DFT results

Within r2SCAN+rVV10, the band of the C-H stretch of CH bonded to two C and Ru (the lower in wavenumber of 2 such; one mode per cell) at the reacting site after the step Ru(EtCp)2 → C14H17Ru* + H* (Ru(EtCp)2 dissociates at a C-H bond of an ethyl's CH3) on Ir(111) with 0.25 ML of O in fcc hollows, (2×2) (1.0 nm² cell) (remark: such values missed their lab check in r2SCAN+rVV10; the product may have lower forms) is found to have an ω_harm of 3145 1/cm, a Morse-corrected vibrational frequency of 3005 1/cm and a harmonic frequency ω of the deuterated analog (D for H) of 2329 1/cm. Within harmonic transition-state theory on RPBE//rev-vdW-DF2, the reaction SiH3CH3* → CH3* + SiH3* on Si-terminated MnP-type RhSi(011) (axes b < a < c) precovered with 4.4 PF3 per nm² (1.58 nm² cell) (remark: only an estimate, as no saddle converged) is found to have a log10(k_rev/s⁻¹) at 300 °C, per site at unit coverages of -5.0 and a common logarithm of the reaction probability per surface collision from the gas phase at 300 °C, layer blocking not included of -30.7. An ordered monolayer of the phosphonic acid C10H6F17O3P (R-PO(OH)2 → RPO3H* + ½ H2, R = 1H,1H,2H,2H-perfluorodecyl) on bare WC(0001), ending in W (3.42 molecules per nm², 1 per cell) was studied in BEEF-vdW on rev-vdW-DF2 geometries (remark: this kind of calculation missed its lab check; such changes were mostly too negative), where its ΔWF upon coating equals -0.60 eV. A C atom (in C4F4; bonded to 2 C, and to Hf of the surface) of reacted hexafluorobutadiene (split into C4F4 (on Hf and O) and 2 × F (on Hf)) on bare monoclinic HfO2(001) (coverage 0.95 per nm²) was studied in PBEsol ΔSCF on r2SCAN+rVV10 geometries (remark: not checked against measurements; the surface is metastable, as it has a lower form; other products may be lower; less sure, as electrons probably drifted into a level that the hole pulls down), where its C 1s binding energy shift with respect to C bonded to 2 C and F in the free C₄F₆ molecule equals -3.97 eV.